| Crystal | Space group | System | Method | Remark | Result |
|---|---|---|---|---|---|
| MnFe3B4 | Pc | - | DFT-r2SCAN | - | D(E) averaged from about 0.4 eV below to about 0.4 eV above E$_F$ 0.464 states/eV per atom; degree of spin polarisation around E$_F$ -33.81 %; largest local magnetic moment (spin contribution) 2.241 Bohr magnetons |
| MgZn$_2$Zr | - | (110) slab, approx. thickness 12 Å, Li instead of the outermost Mg | DFT-PBEsol | - | D(E) averaged from about 0.2 eV below to about 0.2 eV above E$_F$ 0.619 states/eV per atom |
| Mn$_2$NPY | Cmcm | - | PET-OMat-S (machine-learned potential) | - | Voigt–Reuss–Hill shear modulus 86.94 GPa; modulus of elasticity (Hill average) 219.8 GPa; ν (Hill average) 0.264; longitudinal acoustic velocity (polycrystalline average) 6.537 km s⁻¹; v$_t$ (polycrystal) 3.701 km s⁻¹; Debye temperature Θ$_D$ from the average sound velocity 524.5 K |
| In3Ga3Al2P8 | P-4 | neutral Al vacancy (site 2 of 2), 32-atom cell | DFT-r2SCAN | - | mean outward displacement of first-shell atoms from the defect site -0.103 Å; largest atomic shift in the host crystal 0.103 Å |
| GaBNP | - | Zn substituting for Ga in a sheet, 1 in 8 | DFT (LDA) | doubtful: it includes the strain energy of another functional's geometry | substitution energy 1.32 eV |
| ordered Hf$_{2.5}$Zr$_{0.5}$Co$_2$ | P4/mmm | - | DFT-PBEsol | - | lowest optical-branch frequency at the BZ center (negative for an imaginary mode) 37.88 cm-1 |
| Co4ZnGa3 | R-3m | (11-20) surface, 4.0 Å film | PBEsol+DMFT | - | largest long-lived d-shell local moment in the paramagnetic state 0.780 Bohr magnetons; largest instantaneous d-shell magnetic moment 1.533 Bohr magnetons; ratio of the quasiparticle effective mass to the band mass 2.269 |
| Co$_2$Hf$_2$In | - | (100) slab, around 7 Å in thickness, indices relative to the ordered structure's axes, outermost Co exchanged for Ir | DFT (LDA) | - | D(E) averaged from about 0.2 eV below to about 0.2 eV above E$_F$ 0.766 states/eV per atom |
| Au$_2$CaGa$_2$La | C2/m | - | DFT-PBEsol | - | c lattice constant 7.253 Å; theoretical density 9.063 g/cm^3; mean nearest-neighbour distance 2.819 Å; mean bond length at the La site for 14-fold coordination 3.306 Å |
| BNbV | I4/mmm | - | SCAN+rVV10 | - | D(E) averaged from about 0.2 eV below to about 0.2 eV above E$_F$ 0.445 states/eV per atom |
| AgCa$_6$Pd$_5$ | - | (010) slab, ~15 Å slab cut parallel to the {110} planes of the cubic parent structure | DFT-PBEsol | - | lattice parameter a 4.950 Å; b lattice parameter 6.971 Å; mean nearest-neighbour distance 2.918 Å; thickness d from the bottommost to the topmost atom 12.73 Å |
| Mg4Pt2GaSi | P-6m2 | (11-20) surface, 10.8 Å film | DFT-r2SCAN | - | workfunction 4.29 eV |